Computed values

Calculations on the P interstitial in monoclinic hafnium(IV) oxide with r²SCAN yield a distance from the P atom to its nearest neighbour, O (charge +5) of 1.63 Å, a distance from the P atom to its nearest neighbour, O (charge +3) of 1.59 Å, a distance from the P atom to its nearest neighbour, O (charge +1) of 1.73 Å, a distance from the P atom to its nearest neighbour, O (charge -1) of 1.76 Å and a distance from the P atom to its nearest neighbour, Hf (charge -3) of 2.42 Å.